{"formula": "Mo2CoNiSi2", "sg": "R-3m", "xc": "DFT-LDA", "density of states within about 0.2 eV of the Fermi energy [states/eV per atom]": 0.650}
{"formula": "Mn2NiO3", "sg": "P-3m1", "case": "-2.4% uniaxial strain along [0001]", "xc": "GGA-PBEsol", "density of states within about 0.2 eV of the Fermi energy [states/eV per atom]": 1.084, "near-E_F spin polarization [%]": -32.76, "maximum spin magnetic moment on a single atom [μB]": 4.026, "strain energy per atom [meV per atom]": 7.616, "uniaxial stress (tension positive) [GPa]": -3.346}